Simulation summary

Calculations on triclinic Ag₂AlAsS₄ (space group P1) with HISS yield a ΘD (elastic) of 208.5 K.
Calculations on rhombohedral BeHg₃TeS₃ (space group R3m) with r²SCAN+SOC yield a volume per atom of 24.6 A^3/atom.